Calculated properties

When splitting of chemisorbed Co(CO) into a cobalt adatom and adsorbed CO on CoSi2(110) with a mixed cobalt/silicon termination is calculated with r²SCAN+rVV10//rev-vdW-DF2 (remark: this method puts whole depositions too far uphill), the reaction energy (each species adsorbed separately) is -0.10 eV.
When an O atom (bonded to 3 In and 1 Zn; 2.83 Å from the defect) at an O vacancy (charge 0; the missing O was bonded to 2 In and 2 Zn; nearest metals Zn at 1.8 Å, In at 1.9 Å, Zn at 2.2 Å, In at 2.5 Å and In at 2.9 Å) in a-InGaZnO (In:Ga:Zn = 2:1:2) is calculated with HSE06 on r²SCAN geometries (remark: such values missed their lab check; a learned potential made the glass; it may ionize in a larger cell), the quadrupole coupling C_Q of ¹⁷O is -1.86 MHz.
We ran HSE06 on r²SCAN geometries on a Zn atom (bonded to 4 O; 3.62 Å from the defect) at interstitial H (charge -1; as H on metal; nearest metals In at 1.8 Å, In at 1.9 Å, Ga at 3.1 Å, Ga at 3.2 Å and Zn at 3.4 Å) in amorphous InGaZnO4 (remark: such values missed their lab check; a learned potential made the glass; usually not the lowest form at this charge; includes a lasting rearrangement of the glass) and found that its quadrupole coupling C_Q of ⁶⁷Zn is 20.7 MHz.
We ran r²SCAN+rVV10 on a shorted capacitor of wurtzite AlN (0001) between Cr(110) electrodes (8 cation planes thick, bcc Cr strained to fit the film, abrupt single-domain model, planes counted from the interface that the polarization points away from) (remark: not checked against measurements) and found that its density of states at the Fermi level in cation plane 7 is 0.0059 per eV per cation and its density of states at the Fermi level in cation plane 8 is 0.030 per eV per cation.
When rutile TiO2 codoped with 1 In_Ti and 1 Sb_Ti per 8 f.u. (energetically most favorable arrangement found, stress-free monoclinic cell (Cm), referred to ideal rutile axes with a ≤ b) is calculated with r²SCAN+rVV10 (remark: not checked against measurements; the cell is polar, so this may be a frozen ferroelectric's response; undoped rutile TiO2 comes out much too soft; includes local shifts around the defects), the ionic polarization from formal charges is 12.3 μC/cm².
When diffusion of the interstitial H in bulk CsCl-type NiAl is calculated with GGA-PBEsol (remark: not checked against measurements), the migration barrier is 0.56 eV.
We ran RPBE on r²SCAN geometries on Cu diffusion via vacancies in tungsten disilicide (I4/mmm, #139) (Si-site species + V_Si pair, chemical-potential range cut off by elemental precipitation or spontaneous vacancies, stability against other compounds not imposed) (remark: the same calculation in r2SCAN missed its lab check; may not be converged with the cell's size; diffusion in real samples may be far faster) and found that its activation energy of diffusion with equilibrium vacancies (W-rich) is 2.34 eV and its activation energy of diffusion with equilibrium vacancies (Si-rich) is 2.80 eV.
When polar orthorhombic (space group No. 29) Hf0.5Zr0.5O2 co-substituted with Al (6.25% of cation sites) and Ce (3.12% of cation sites) plus compensating O-site vacancies (1.56% of O sites) (0 GPa, one Zr15Hf14Al2CeO63 quasirandom supercell, spatially uniform +P to −P switching, tetragonal pathway) is calculated with r²SCAN (remark: not checked against measurements; the tetragonal structure is distorted), the switching barrier is 29.7 meV per formula unit, the energy of the reversed state relative to the start, with the dopants left in place is 15.7 meV per formula unit and the spontaneous polarization (half the charge switched along c) is 43.5 μC/cm².